DFT results

PET-OMat-S (machine-learned potential) run on Ni2AgRu4 (Imm2, #44) finished: volume per atom = 13.6 Å^3/atom
SevenNet-l3i5 (machine-learned potential) run on PdNiSn4 (P4/mmm, #123), +1.5% uniaxial strain along [001] finished: volume per atom = 22.3 Å^3/atom
HSE run on WMn2Ge (P4/mmm), +1.5% biaxial strain in the (001) plane finished: calculated VBM–CBM gap = 0.00 eV
SCAN run on BaPd3Ge (I4mm, #107) finished: electronic density of states near the Fermi level (within about 0.2 eV) = 0.296 states/eV per atom
HSE run on Na4Al4As3P (P1), on the lattice of Na4In4As3P finished: calculated VBM–CBM gap = 0.60 eV
GGA-PBEsol run on Mn2CuIn (F-43m, #216) finished: volume per atom = 14.2 Å^3/atom
HSE run on Ti4HfSiN2 (P-6m2, #187) finished: E_f = -1.13 eV atom⁻¹
PBEsol+DMFT run on FeSi-type RuGe finished: largest screened d-shell local moment in the paramagnetic phase = 0.081 μ_B, largest equal-time local magnetic moment of any d shell = 1.468 μ_B
vdW-DF2 run on Pt3ZnPbSb (Amm2, #38) finished: electronic density of states near the Fermi level (within about 0.4 eV) = 0.375 states/eV per atom
DFT-LDA run on YZr2Rh4Zn (R-3m, #166), on the lattice of ScZr2Rh4Zn finished: electronic density of states near the Fermi level (within about 0.2 eV) = 0.701 states/eV per atom
DFT-LDA run on Mg2GeO4 (I4/mmm, #139) finished: E_f = -2.26 eV atom⁻¹
optB88-vdW run on FeMnPtAu5 (Pmm2, #25) (remark: doubtful: it includes the strain energy of another functional's geometry) finished: E_f = 0.06 eV atom⁻¹
r²SCAN run on ordered NbV3Si0.5Ge1.5 (C2, #5) (remark: doubtful: it includes the strain energy of another functional's geometry) finished: E_f = -0.29 eV atom⁻¹
WC run on ZrTi2W (P4/mmm, #123) finished: E_f = 0.03 eV atom⁻¹
GGA-PBEsol run on Ag2ZnSiO4 (Pc) (remark: doubtful) finished: harmonic mean of the directional hole effective masses = 3.270 mₑ
r2SCAN+rVV10 run on Mn2IrN (P-6m2) finished: calculated VBM–CBM gap = 0.00 eV